DFT results

Sr₂Cu₃O₅(101) [Cmmm] by r2SCAN -> surface energy 1.03 J/m2
Ga2Si2O7 [C2/c] by r2SCAN+rVV10 -> shear modulus 72 GPa, Young's modulus 183 GPa